DFT results

crystal & case & functional & closest oxygen–tungsten distance, charge state 0 [angstrom] & off-centre displacement of the O atom at charge 0 [angstrom] \\
\hline
2H-WSe2 & O substituting for Se & DD-RSH-CAM & 2.06 & 0.65 \\